Computed values

Formula; Case; Theory; Remark; Result
the aqueous cleavage of the P-O bond of PO(OH)2-OSi(OH)3 (a cluster model of phosphosilicate glass) by HF; 3 further explicit waters, etchant at 1 mol/L, an alternative to the lowest path found, associative path; PBE0-D3(BJ)/SMD//B3LYP-D4; this method missed its lab check; Gibbs free energy barrier at 25 °C (largest rise from the reactants or any preceding minimum) 118.2 kJ/mol
the aqueous cleavage of the Si-Si bond of Si(SiH3)2F-SiH3 (a cluster model of silicon) by HF2⁻; 3 further explicit waters, etchant at 1 mol/L, associative path; ωB97M-V/SMD//B3LYP-D4; "this method missed its lab check; B3LYP-D4 and ωB97M-V disagree, so the saddle may be misplaced"; "Gibbs free energy barrier at 25 °C (largest rise from the reactants or any preceding minimum) 72.9 kJ/mol; base-10 logarithm of the per-bond Eyring rate in s⁻¹ at 25 °C and an etchant concentration of 1 mol L⁻¹ 0.0; common logarithm of the per-bond second-order rate constant k_2 in L mol⁻¹ s⁻¹ (Eyring theory, 25 °C, infinite dilution) 0.0"
breaking of the Si-O bond in a cluster model of SiO2, Si(OSiH3)3-OH, on reaction with H3PO4 in the aqueous phase; microsolvated by 3 extra waters, 1 mol/L etchant, associative route; ωB97M-V/C-PCM//B3LYP-D4; this method missed its lab check; "Gibbs free energy barrier at 25 °C (largest rise from the reactants or any preceding minimum) 69.5 kJ/mol; base-10 logarithm of the per-bond Eyring rate in s⁻¹ at 25 °C and an etchant concentration of 1 mol L⁻¹ 0.6"
Si(NH2)2(OH)-NH2 + H3O⁺ acid hydrolysis reaction in water (Si–N cleavage, silicon nitride cluster model); microsolvated by 3 extra waters, 1 mol/L etchant, associative route; DLPNO-CCSD(T)/CBS//B3LYP-D4 plus ωB97M-V/SMD solvation; "this method missed its lab check; ωB97M-V's Si-N barriers are far below those from measured etch rates"; "Gibbs free energy barrier at 25 °C (largest rise from the reactants or any preceding minimum) 37.4 kJ/mol; base-10 logarithm of the per-bond Eyring rate in s⁻¹ at 25 °C and an etchant concentration of 1 mol L⁻¹ 6.2"
the aqueous cleavage of the Si-O bond of Si(OH)2-O in the ring Si(OH)2O(Si(OH)2O)3 (a cluster model of SiO2) by HF2⁻; 3 further explicit waters, etchant at 1 mol/L, associative path; r2SCAN-D4/SMD//B3LYP-D4; this method missed its lab check; "Gibbs free energy barrier at 25 °C (largest rise from the reactants or any preceding minimum) 47.7 kJ/mol; base-10 logarithm of the per-bond Eyring rate in s⁻¹ at 25 °C and an etchant concentration of 1 mol L⁻¹ 4.4"
aqueous cleavage of the Si-O bond of Si(CH3)3-OSi(OH)3 (a cluster model of a silylated oxide or low-k film) by NH3; direct mechanism with no adduct intermediate, 3 additional explicit waters, etchant concentration 1 mol/L; PBE0-D3(BJ)/SMD//B3LYP-D4; this method missed its lab check; "Gibbs free energy barrier at 25 °C (largest rise from the reactants or any preceding minimum) 107.6 kJ/mol; base-10 logarithm of the per-bond Eyring rate in s⁻¹ at 25 °C and an etchant concentration of 1 mol L⁻¹ -6.1"
hydrolysis of the Si–F bond of Si(OH)F2-F in water; associative pathway in pure water, 3 extra explicit H2O; PBE0-D3(BJ)/SMD//B3LYP-D4; this method missed its lab check; "Gibbs free energy barrier at 25 °C (largest rise from the reactants or any preceding minimum) 32.2 kJ/mol; log10 of the Eyring rate constant per bond (s⁻¹) in pure water at 25 °C 7.1"
the aqueous cleavage of the B-O bond of B(OH)2-OSi(OH)3 (a cluster model of borosilicate glass) by H3PO4 with H3O⁺; 3 further explicit waters, etchant at 1 mol/L, its parts already together, associative path; r2SCAN-D4/SMD//B3LYP-D4; this method missed its lab check; "Gibbs free energy barrier at 25 °C (largest rise from the reactants or any preceding minimum) 47.8 kJ/mol; log10(k_Eyring/s⁻¹) per bond at 25 °C with 1 mol/L pre-associated etchant 4.4"
aqueous-phase Si–N bond rupture by H3PO4 at a corner SiF-NH linkage (silicon nitride modelled as a Si4(NH)6 cage with H on its other corners); 3 additional explicit H₂O, etchant at 1 mol L⁻¹, alternative pathway (associative) rather than the lowest found; ωB97M-V/C-PCM//B3LYP-D4; "this method missed its lab check; ωB97M-V's Si-N barriers are far below those from measured etch rates"; Gibbs free energy barrier at 25 °C (largest rise from the reactants or any preceding minimum) 37.2 kJ/mol
the aqueous cleavage of the Si-Cl bond of Si(SiH3)3-Cl (a cluster model of silicon after a halogen's etch) by HF2⁻; 3 further explicit waters, etchant at 1 mol/L, direct path with no adduct; DLPNO-CCSD(T)/CBS//B3LYP-D4 plus ωB97M-V/SMD solvation; "this method missed its lab check; rough, as its top isn't a saddle"; "maximum Gibbs energy rise from the reactants or any on- or off-path minimum to a later transition state at 25 °C 63.7 kJ/mol; base-10 logarithm of the per-bond Eyring rate in s⁻¹ at 25 °C and an etchant concentration of 1 mol L⁻¹ 1.6"
the aqueous cleavage of the Si-O bond of Si(OSiH3)3-OH (a cluster model of SiO2) by H2O2 (keeping its O-O bond); 3 further explicit waters, etchant at 1 mol/L, associative path; ωB97M-V/C-PCM//B3LYP-D4; this method missed its lab check; "Gibbs free energy barrier at 25 °C (largest rise from the reactants or any preceding minimum) 94.9 kJ/mol; base-10 logarithm of the per-bond Eyring rate in s⁻¹ at 25 °C and an etchant concentration of 1 mol L⁻¹ -3.8"
Si–N bond cleavage by aqueous OH⁻ in the silicon nitride cluster model Si(NH2)3-NHSiF3; microsolvated by 3 extra waters, 1 mol/L etchant, associative route; ωB97M-V/C-PCM//B3LYP-D4; "this method missed its lab check; ωB97M-V's Si-N barriers are far below those from measured etch rates"; "Gibbs free energy barrier at 25 °C (largest rise from the reactants or any preceding minimum) 72.2 kJ/mol; base-10 logarithm of the per-bond Eyring rate in s⁻¹ at 25 °C and an etchant concentration of 1 mol L⁻¹ 0.1"
reaction of the silicon oxynitride model cluster Si(OSiH3)(NH2)2-NHSiH3 with aqueous HF2⁻ to break the Si–N bond; microsolvated by 3 extra waters, 1 mol/L etchant, associative route; ωB97M-V/SMD//B3LYP-D4; "this method missed its lab check; probably overstates the barrier, as another protonated group would leave first; ωB97M-V's Si-N barriers are far below those from measured etch rates"; "Gibbs free energy barrier at 25 °C (largest rise from the reactants or any preceding minimum) 86.9 kJ/mol; base-10 logarithm of the per-bond Eyring rate in s⁻¹ at 25 °C and an etchant concentration of 1 mol L⁻¹ -2.4; common logarithm of the per-bond second-order rate constant k_2 in L mol⁻¹ s⁻¹ (Eyring theory, 25 °C, infinite dilution) 3.7"
aqueous-phase oxidation of GeH(SiH3)F-SiH3 (a model cluster for SiGe) with H2O2 at the Ge-Si bond; stepwise oxidation mechanism, 3 additional explicit waters, etchant concentration 1 mol/L; PBE0-D3(BJ)/SMD//B3LYP-D4; "this method missed its lab check; ωB97M-V's barriers for Ge and SiGe are far above those from measured etch rates"; "Gibbs free energy barrier at 25 °C (largest rise from the reactants or any preceding minimum) 99.7 kJ/mol; base-10 logarithm of the per-bond Eyring rate in s⁻¹ at 25 °C and an etchant concentration of 1 mol L⁻¹ -4.7"
wet-etch step in which aqueous H2O2 breaks the Y-O bond of the Y2O3 cluster model Y(OH)2(H2O)-OY(OH)2(H2O) while keeping its own O-O bond; 3 additional explicit waters, etchant concentration 1 mol L⁻¹, via initial coordination of the entering ligand to the metal, not the lowest route located; ωB97M-V/C-PCM//B3LYP-D4; "this method missed its lab check; the metal has fewer neighbors than in many solids, so may react far more easily than its film; the metal may hold too few waters; ωB97M-V's barriers on metals are below measured ones; forms with a further bridge, which can be much lower, were left out"; Gibbs free energy barrier at 25 °C (largest rise from the reactants or any preceding minimum) 65.3 kJ/mol
reaction of the HF2⁻ anion with Si(CH3)(OH)2–NHSiH3 (model compound for SiCN) that cleaves the Si–N linkage in water; microsolvated by 3 extra waters, 1 mol/L etchant, associative route; ωB97M-V/SMD//B3LYP-D4; "this method missed its lab check; ωB97M-V's Si-N barriers are far below those from measured etch rates"; "Gibbs free energy barrier at 25 °C (largest rise from the reactants or any preceding minimum) 63.0 kJ/mol; base-10 logarithm of the per-bond Eyring rate in s⁻¹ at 25 °C and an etchant concentration of 1 mol L⁻¹ 1.7; common logarithm of the per-bond second-order rate constant k_2 in L mol⁻¹ s⁻¹ (Eyring theory, 25 °C, infinite dilution) 1.7"
wet-etch step in which aqueous H2O2 breaks the Y-O bond of the Y2O3 cluster model Y(OH)F(H2O)-OY(OH)2(H2O) while keeping its own O-O bond; 3 additional explicit waters, etchant concentration 1 mol L⁻¹, via initial coordination of the entering ligand to the metal, not the lowest route located; ωB97M-V/C-PCM//B3LYP-D4; "this method missed its lab check; the metal has fewer neighbors than in many solids, so may react far more easily than its film; the metal may hold too few waters; ωB97M-V's barriers on metals are below measured ones; forms with a further bridge, which can be much lower, were left out"; Gibbs free energy barrier at 25 °C (largest rise from the reactants or any preceding minimum) 75.8 kJ/mol
aqueous cleavage of the B-O bond of B(OH)2-OSi(OH)3 (a cluster model of borosilicate glass) by H2O2 (keeping its O-O bond); microsolvated by 3 extra waters, 1 mol/L etchant, associative route; ωB97M-V/C-PCM//B3LYP-D4; this method missed its lab check; "Gibbs free energy barrier at 25 °C (largest rise from the reactants or any preceding minimum) 68.8 kJ/mol; base-10 logarithm of the per-bond Eyring rate in s⁻¹ at 25 °C and an etchant concentration of 1 mol L⁻¹ 0.7"
wet-etch reaction in which liquid water breaks the Si-Si bond of silicon modeled as a SiF3-Si(SiH3)3 cluster; associative pathway in pure water, 3 extra explicit H2O; PBE0-D3(BJ)/SMD//B3LYP-D4; this method missed its lab check; "Gibbs free energy barrier at 25 °C (largest rise from the reactants or any preceding minimum) 68.8 kJ/mol; log10 of the Eyring rate constant per bond (s⁻¹) in pure water at 25 °C 0.7"
reaction of the OH⁻ anion with Si(CH3)(OH)2–NHSiH3 (model compound for SiCN) that cleaves the Si–N linkage in water; 3 additional explicit H₂O, etchant at 1 mol L⁻¹, alternative pathway (associative) rather than the lowest found; PBE0-D3(BJ)/SMD//B3LYP-D4; "this method missed its lab check; ωB97M-V's Si-N barriers are far below those from measured etch rates"; Gibbs free energy barrier at 25 °C (largest rise from the reactants or any preceding minimum) 68.4 kJ/mol
the aqueous cleavage of the Si-H bond of SiH(SiH3)2-H (a cluster model of silicon) by H3PO4; 3 further explicit waters, etchant at 1 mol/L, direct path with no adduct; DLPNO-CCSD(T)/CBS//B3LYP-D4 plus ωB97M-V/SMD solvation; this method missed its lab check; "Gibbs free energy barrier at 25 °C (largest rise from the reactants or any preceding minimum) 127.9 kJ/mol; base-10 logarithm of the per-bond Eyring rate in s⁻¹ at 25 °C and an etchant concentration of 1 mol L⁻¹ -9.6"
Mo–O scission by 2 HF(aq) in the MoO2(OH)-OMoO2OH cluster representing MoO3; with 3 extra waters treated explicitly, 1 mol L⁻¹ preassembled etchant, metal first coordinates the incoming group; ωB97M-V/SMD//B3LYP-D4; "this method missed its lab check; the metal has fewer neighbors than in many solids, so may react far more easily than its film; the metal may hold too few waters; ωB97M-V's barriers on metals are below measured ones; forms with a further bridge, which can be much lower, were left out"; "Gibbs free energy barrier at 25 °C (largest rise from the reactants or any preceding minimum) 39.3 kJ/mol; log10(k_Eyring/s⁻¹) per bond at 25 °C with 1 mol/L pre-associated etchant 5.9"
Ge–Ge bond-breaking reaction between OH⁻ and GeH(GeH3)(SiH3)-GeH3, a cluster model for SiGe, in water; direct mechanism with no adduct intermediate, 3 additional explicit waters, etchant concentration 1 mol/L; ωB97M-V/SMD//B3LYP-D4; "this method missed its lab check; ωB97M-V's barriers for Ge and SiGe are far above those from measured etch rates"; "Gibbs free energy barrier at 25 °C (largest rise from the reactants or any preceding minimum) 115.7 kJ/mol; base-10 logarithm of the per-bond Eyring rate in s⁻¹ at 25 °C and an etchant concentration of 1 mol L⁻¹ -7.5; common logarithm of the per-bond second-order rate constant k_2 in L mol⁻¹ s⁻¹ (Eyring theory, 25 °C, infinite dilution) -7.5"
reaction of the H2PO4⁻ anion with Ga(OH)2(H2O)–OGa(OH)2(H2O) (model compound for Ga2O3) that cleaves the Ga–O linkage in water; 3 extra explicit H2O, [etchant] = 1 M, incoming ligand coordinates to the metal first; r2SCAN-D4/SMD//B3LYP-D4; "this method missed its lab check; the metal has fewer neighbors than in many solids, so may react far more easily than its film; the metal may hold too few waters; ωB97M-V's barriers on metals are below measured ones; forms with a further bridge, which can be much lower, were left out"; "Gibbs free energy barrier at 25 °C (largest rise from the reactants or any preceding minimum) 28.0 kJ/mol; base-10 logarithm of the per-bond Eyring rate in s⁻¹ at 25 °C and an etchant concentration of 1 mol L⁻¹ 7.9"
neutral hydrolysis of the Si–O bond in the Ga silicate model cluster Si(OH)3-OGa(OH)2(H2O) in water; associative pathway in pure water, 3 extra explicit H2O; PBE0-D3(BJ)/SMD//B3LYP-D4; "this method missed its lab check; the metal has fewer neighbors than in many solids, so may react far more easily than its film; the metal may hold too few waters; forms with a further bridge, which can be much lower, were left out"; "Gibbs free energy barrier at 25 °C (largest rise from the reactants or any preceding minimum) 81.1 kJ/mol; log10 of the Eyring rate constant per bond (s⁻¹) in pure water at 25 °C -1.4"
reaction [Al(OH)3–OSi(OH)3]⁻(aq) + HF(aq) (Al–O cleavage, Al silicate cluster model); 3 extra explicit H2O, [etchant] = 1 M, incoming ligand coordinates to the metal first; ωB97M-V/C-PCM//B3LYP-D4; "this method missed its lab check; the metal has fewer neighbors than in many solids, so may react far more easily than its film; the metal may hold too few waters; ωB97M-V's barriers on metals are below measured ones; forms with a further bridge, which can be much lower, were left out"; "Gibbs free energy barrier at 25 °C (largest rise from the reactants or any preceding minimum) 66.4 kJ/mol; base-10 logarithm of the per-bond Eyring rate in s⁻¹ at 25 °C and an etchant concentration of 1 mol L⁻¹ 1.2"
hydrolysis of the Si–O bond of Si(CH3)2(OH)-OSi(OH)3 (a low-k organosilicate cluster model) in aqueous solution; associative pathway in pure water, 3 extra explicit H2O; r2SCAN-D4/SMD//B3LYP-D4; this method missed its lab check; "Gibbs free energy barrier at 25 °C (largest rise from the reactants or any preceding minimum) 122.7 kJ/mol; log10 of the Eyring rate constant per bond (s⁻¹) in pure water at 25 °C -8.7"
aqueous cleavage of the Si-O bond of Si(OH)-O at a corner of the prism Si6O9, on the edge between its two triangles, whose other corners bear H (a cluster model of SiO2) by H3PO4; microsolvated by 3 extra waters, 1 mol/L etchant, associative route; PBE0-D3(BJ)/SMD//B3LYP-D4; this method missed its lab check; "Gibbs free energy barrier at 25 °C (largest rise from the reactants or any preceding minimum) 84.4 kJ/mol; base-10 logarithm of the per-bond Eyring rate in s⁻¹ at 25 °C and an etchant concentration of 1 mol L⁻¹ -2.0"
HF-induced Si-Si cleavage of the SiGe model cluster Si(GeH3)2(OH)-SiH3 in water; microsolvated by 3 extra waters, 1 mol/L etchant, associative route; ωB97M-V/C-PCM//B3LYP-D4; this method missed its lab check; "Gibbs free energy barrier at 25 °C (largest rise from the reactants or any preceding minimum) 109.1 kJ/mol; base-10 logarithm of the per-bond Eyring rate in s⁻¹ at 25 °C and an etchant concentration of 1 mol L⁻¹ -6.3"
reaction of the H2PO4⁻ anion with Ti(OH)3–OTi(OH)3 (model compound for TiO2) that cleaves the Ti–O linkage in water; 3 further explicit waters, etchant at 1 mol/L, a second alternative to the lowest path found, a path on which the metal first binds the new group; PBE0-D3(BJ)/SMD//B3LYP-D4; "this method missed its lab check; the metal has fewer neighbors than in many solids, so may react far more easily than its film; the metal may hold too few waters; ωB97M-V's barriers on metals are below measured ones; forms with a further bridge, which can be much lower, were left out"; Gibbs free energy barrier at 25 °C (largest rise from the reactants or any preceding minimum) 55.2 kJ/mol
the aqueous cleavage of the Zr-N bond of Zr(OH)3-NHZr(OH)3 (a cluster model of the oxidised surface of a nitride of Zr) by HF2⁻; 3 further explicit waters, etchant at 1 mol/L, a path on which the metal first binds the new group; r2SCAN-D4/SMD//B3LYP-D4; "this method missed its lab check; rough, as its top isn't a saddle; the metal has fewer neighbors than in many solids, so may react far more easily than its film; the metal may hold too few waters; ωB97M-V's barriers on metals are below measured ones; forms with a further bridge, which can be much lower, were left out"; "Gibbs free energy barrier at 25 °C (largest rise from the reactants or any preceding minimum) 62.3 kJ/mol; base-10 logarithm of the per-bond Eyring rate in s⁻¹ at 25 °C and an etchant concentration of 1 mol L⁻¹ 1.9"
cleavage of the Si–N bond of the silicon nitride cluster model Si(NHSiH3)2F-NHSiH3 by NH3 in aqueous solution; microsolvated by 3 extra waters, 1 mol/L etchant, associative route; ωB97M-V/SMD//B3LYP-D4; "this method missed its lab check; ωB97M-V's Si-N barriers are far below those from measured etch rates"; "Gibbs free energy barrier at 25 °C (largest rise from the reactants or any preceding minimum) 74.6 kJ/mol; base-10 logarithm of the per-bond Eyring rate in s⁻¹ at 25 °C and an etchant concentration of 1 mol L⁻¹ -0.3; common logarithm of the per-bond second-order rate constant k_2 in L mol⁻¹ s⁻¹ (Eyring theory, 25 °C, infinite dilution) -0.3"